BaLiP in P6_3/mmc by HSE06 => calculated Eg (direct) 1.68 eV
BiPb2F4 in R3m by r2SCAN+rVV10 => net magnetization 0.0 μB/atom
chalcopyrite BeSiAs2, temperature: 300 by Boltzmann equation in r2SCAN => average κL (r2SCAN, 300 K) 124 W m⁻¹ K⁻¹, κ_lat along the lowest-conductivity axis (T = 300 K, BTE, r²SCAN) 123.52 W m⁻¹ K⁻¹, κph anisotropy ratio (max/min, 300 K, r2SCAN-BTE) 1.01, average phonon linewidth-to-frequency ratio at 300 K from the Boltzmann transport equation with r2SCAN 0.2 %, relative coherence contribution to the lattice thermal conductivity at 300 K (BTE, r2SCAN) 0.0 %
TaTiB in Fmmm by r²SCAN => formation enthalpy -0.6 eV/atom